Simulation summary

| Crystal | System | Functional | Remark | off-normal tilt of the molecular chains [°] |
|---|---|---|---|---|
| bare Cu(111) surface | ordered monolayer of the carboxylic acid C13H26O2 (R-COOH → RCOO* + ½ H2, R = dodecyl), areal density 4.55 nm⁻², 1-molecule supercell | rev-vdW-DF2 | this kind of calculation missed its lab check; such tilts were far too large | 37 |
| clean alpha-Al2O3 (0001) | ordered monolayer of the sulfonic acid C8H18O3S (R-SO3H → RSO3* + H*, R = octyl, H* on a surface anion), areal density 2.56 nm⁻², 1-molecule supercell | rev-vdW-DF2 | this kind of calculation missed its lab check; such tilts were far too large | 62 |
| bare Co(0001) surface | ordered monolayer of the sulfonic acid C18H38O3S (R-SO3H → RSO3* + ½ H2, R = octadecyl), areal density 3.81 nm⁻², 1-molecule supercell | rev-vdW-DF2 | this kind of calculation missed its lab check; such tilts were far too large | 52 |
| bare W(110) surface | ordered monolayer of the amine C10H6F17N (R-NH2 → RNH2*, R = 1H,1H,2H,2H-perfluorodecyl), areal density 2.83 nm⁻², 1-molecule supercell | rev-vdW-DF2 | this kind of calculation missed its lab check; such tilts were far too large | 48 |
| pristine Cu2O(111) | ordered monolayer of the thiol C12H23F3S (R-SH → RS* + H*, R = 12,12,12-trifluorododecyl, H* on a surface anion), areal density 3.23 nm⁻², 1-molecule supercell | rev-vdW-DF2 | this kind of calculation missed its lab check; such tilts were far too large; a non-stoichiometric surface may be more stable; includes a rearrangement of the surface | 51 |
| bare Mo(110) surface | ordered monolayer of the carboxylic acid C9H18O2 (R-COOH → RCOO* + ½ H2, R = octyl), areal density 3.58 nm⁻², 1-molecule supercell | rev-vdW-DF2 | this kind of calculation missed its lab check; such tilts were far too large; a carboxylate has bent over, and binds through its carbon too | 52 |
| bare Ru(0001) surface | ordered monolayer of the phosphonic acid C4H11O3P (R-PO(OH)2 → RPO3H* + ½ H2, R = butyl), areal density 3.17 nm⁻², 1-molecule supercell | rev-vdW-DF2 | this kind of calculation missed its lab check; such tilts were far too large | 77 |
| bare monoclinic HfO2(-111) | ordered monolayer of the alcohol C18H38O (R-OH → RO* + H*, R = octadecyl, H* on a surface anion), 2.29 molecules per nm², 1 per cell | rev-vdW-DF2 | this kind of calculation missed its lab check; such tilts were far too large | 66 |